Calculated properties

According to r2SCAN+U+rVV10, CoSnF6·6H2O [P-1, #2] has a V/N of 10.3 Å³/atom.
At the r²SCAN level, Nb8Ru [I4/mmm, #139] shows a V/N of 17.4 Å³/atom.
At the r²SCAN level, C5Fe11Mo6 [C2/m, #12] shows a V/N of 11.2 Å³/atom.
At the r²SCAN level, Cu2Zn [I41/amd, #141] shows a V/N of 12.1 Å³/atom.